First-principles data

r²SCAN+rVV10 run on 1T-TiS₂ monolayer, free-standing, with adjacent upper-face and lower-face S vacancies at minimum separation and one Sn atom, at the first-order saddle point of the penetration path finished: d⊥ from the sheet mid-plane = 0.99 angstrom, QTAIM charge of Sn = 0.37 e, Hirshfeld moment on Sn = 0.01 μ_B, spin moment of the whole cell (N↑ − N↓) = 2 μ_B, r_min(Sn–S) = 2.64 angstrom, r_min(Sn–Ti) = 2.83 angstrom
r²SCAN+rVV10 run on W adatom on a free-standing 1H-MoSe₂ monolayer with two neighbouring V_Se2 column vacancies, top and bottom Se missing in each, at the first-order saddle point of the penetration path finished: d⊥ from the sheet mid-plane = 1.42 angstrom, QTAIM charge of W = 0.56 e, Hirshfeld moment on W = 0.61 μ_B, spin moment of the whole cell (N↑ − N↓) = 0 μ_B, r_min(W–Mo) = 2.45 angstrom, r_min(W–Se) = 2.47 angstrom
r²SCAN+rVV10 run on lone Pt atom on free-standing defective graphene with a two-atom vacancy, at the first-order saddle point of the penetration path finished: d⊥ from the sheet mid-plane = 0.00 angstrom, QTAIM charge of Pt = 0.58 e, Hirshfeld moment on Pt = 0.00 μ_B, spin moment of the whole cell (N↑ − N↓) = 0 μ_B, r_min(Pt–C) = 1.95 angstrom, E_def of the sheet = 3.52 eV
r²SCAN+rVV10 run on one Co atom adsorbed on 2% biaxially tensile-strained free-standing pristine monolayer 1H-WSe₂, at the first-order saddle point of the penetration path finished: d⊥ from the sheet mid-plane = 1.70 angstrom, QTAIM charge of Co = 0.19 e, Hirshfeld moment on Co = 1.09 μ_B, spin moment of the whole cell (N↑ − N↓) = 1 μ_B, r_min(Co–W) = 2.14 angstrom, r_min(Co–Se) = 2.20 angstrom
r²SCAN+rVV10 run on lone Fe atom on free-standing defective graphene with a two-atom vacancy, at the first-order saddle point of the penetration path finished: d⊥ from the sheet mid-plane = 0.00 angstrom, QTAIM charge of Fe = 1.33 e, r_min(Fe–C) = 1.92 angstrom, E_def of the sheet = 2.87 eV
r²SCAN+rVV10 run on V adatom on pristine freestanding monolayer h-BN, at the first-order saddle point of the penetration path finished: d⊥ from the sheet mid-plane = 0.20 angstrom, QTAIM charge of V = 1.42 e, Hirshfeld moment on V = 2.00 μ_B, spin moment of the whole cell (N↑ − N↓) = 3 μ_B, r_min(V–N) = 1.82 angstrom, r_min(V–B) = 2.18 angstrom
r²SCAN+rVV10 run on one Li atom on a free-standing trigonal-prismatic (1H) WS₂ monolayer lacking one S atom in the upper face and the S atom directly beneath it, at the first-order saddle point of the penetration path (remark: the path crosses beside the opening) finished: d⊥ from the sheet mid-plane = 0.00 angstrom, QTAIM charge of Li = 0.80 e, Hirshfeld moment on Li = 0.04 μ_B, spin moment of the whole cell (N↑ − N↓) = 1 μ_B, r_min(Li–W) = 2.17 angstrom, r_min(Li–S) = 2.34 angstrom
r²SCAN+rVV10 run on one Sc atom on free-standing pristine monolayer 1T-PtSe2, at its deepest site finished: d⊥ from the sheet mid-plane = 0.64 angstrom, QTAIM charge of Sc = 1.76 e, Hirshfeld moment on Sc = 0.01 μ_B, spin moment of the whole cell (N↑ − N↓) = 1 μ_B, r_min(Sc–Pt) = 2.45 angstrom, r_min(Sc–Se) = 2.58 angstrom
r²SCAN+rVV10 run on one Sc atom on free-standing pristine monolayer 1H-MoTe2, where it lands (remark: this method missed its lab check) finished: d⊥ from the sheet mid-plane = 3.66 angstrom
r²SCAN+rVV10 run on Ni (single atom) / free-standing pristine 1L 1H-MoTe₂, adatom at its binding site (remark: this method missed its lab check) finished: d⊥ from the sheet mid-plane = 0.62 angstrom
r²SCAN+rVV10 run on one He atom on free-standing pristine monolayer 1H-WS2, at the transition state for passing through finished: absolute height relative to the sheet midplane = 0.52 angstrom, QTAIM charge of He = -0.10 e, nearest-neighbor distance from guest He to sheet W = 1.73 angstrom, mean outward in-plane relaxation of the nearest atoms around the opening, away from the guest = 0.17 angstrom, greatest distance by which a membrane atom is displaced = 0.19 angstrom, distortion energy of the sheet = 1.18 eV
r²SCAN+rVV10 run on one Pt atom on free-standing single-layer h-BN with one missing B atom, under 6% biaxial tensile strain, adatom at its binding site (remark: this method missed its lab check) finished: d⊥ from the sheet mid-plane = 0.69 angstrom
r²SCAN+rVV10 run on one Hf atom on free-standing pristine graphene, at the transition state for passing through finished: d⊥ from the sheet mid-plane = 0.50 angstrom, QTAIM charge of Hf = 2.10 e, r_min(Hf–C) = 2.01 angstrom, E_def of the sheet = 13.82 eV
r²SCAN+rVV10 run on one Pd atom on free-standing graphene with a divacancy whose 4 rim atoms each carry one H, where it lands (remark: this method missed its lab check) finished: d⊥ from the sheet mid-plane = 2.22 angstrom
r²SCAN+rVV10 run on one Nb atom on a perfect, vacancy-free 1T-SnS₂ ML sheet (freestanding), adatom at its binding site (remark: this method missed its lab check) finished: d⊥ from the sheet mid-plane = 2.40 angstrom
r²SCAN+rVV10 run on one Sc atom on a free-standing trigonal-prismatic (1H) WS₂ monolayer lacking one S atom in the upper face and the S atom directly beneath it, at the first-order saddle point of the penetration path finished: d⊥ from the sheet mid-plane = 0.60 angstrom, QTAIM charge of Sc = 1.33 e, Hirshfeld moment on Sc = 0.05 μ_B, spin moment of the whole cell (N↑ − N↓) = 1 μ_B, r_min(Sc–W) = 2.48 angstrom, r_min(Sc–S) = 2.60 angstrom
r²SCAN+rVV10 run on one Na atom on free-standing pristine monolayer GaS, where it lands (remark: this method missed its lab check) finished: d⊥ from the sheet mid-plane = 4.17 angstrom
r²SCAN+rVV10 run on Cs (single atom) / free-standing pristine 1L 1H-WSe₂, at the first-order saddle point of the penetration path finished: d⊥ from the sheet mid-plane = 0.00 angstrom, QTAIM charge of Cs = 0.51 e, Hirshfeld moment on Cs = 0.09 μ_B, spin moment of the whole cell (N↑ − N↓) = 1 μ_B, r_min(Cs–W) = 2.50 angstrom, r_min(Cs–Se) = 2.83 angstrom
r²SCAN+rVV10 run on lone Au atom on free-standing graphene with a V3 trivacancy, adatom at its binding site (remark: this method missed its lab check) finished: d⊥ from the sheet mid-plane = 0.00 angstrom
r²SCAN+rVV10 run on one Ag atom on free-standing monolayer h-BN with a single B vacancy, at 6% biaxial tension, at the transition state for passing through finished: d⊥ from the sheet mid-plane = 0.00 angstrom, QTAIM charge of Ag = 0.81 e, Hirshfeld moment on Ag = 0.58 μ_B, spin moment of the whole cell (N↑ − N↓) = 2 μ_B, r_min(Ag–N) = 1.97 angstrom, E_def of the sheet = 0.29 eV
r²SCAN+rVV10 run on one Ar atom on free-standing pristine graphene, at the transition state for passing through (remark: bonds of the sheet break open) finished: absolute height relative to the sheet midplane = 0.45 angstrom, QTAIM charge of Ar = 0.17 e, nearest-neighbor distance from guest Ar to sheet C = 1.75 angstrom, mean outward in-plane relaxation of the nearest atoms around the opening, away from the guest = 0.23 angstrom, greatest distance by which a membrane atom is displaced = 2.60 angstrom, distortion energy of the sheet = 14.70 eV
r²SCAN+rVV10 run on one Re atom on free-standing pristine graphene, where it lands (remark: this method missed its lab check) finished: d⊥ from the sheet mid-plane = 2.23 angstrom
r²SCAN+rVV10 run on one Ag atom on free-standing monolayer 1H-MoS2 with three empty S columns about one ring, at the transition state for passing through finished: d⊥ from the sheet mid-plane = 0.00 angstrom, QTAIM charge of Ag = -0.52 e, Hirshfeld moment on Ag = 0.18 μ_B, spin moment of the whole cell (N↑ − N↓) = 3 μ_B, r_min(Ag–Mo) = 2.50 angstrom, E_def of the sheet = 2.66 eV
rev-vdW-DF2 run on one Au atom on free-standing pristine monolayer 1H-TaS2, at the transition state for passing through finished: d⊥ from the sheet mid-plane = 0.71 angstrom, QTAIM charge of Au = -0.12 e, Hirshfeld moment on Au = 0.00 μ_B, spin moment of the whole cell (N↑ − N↓) = 0 μ_B, r_min(Au–S) = 2.35 angstrom, r_min(Au–Ta) = 2.76 angstrom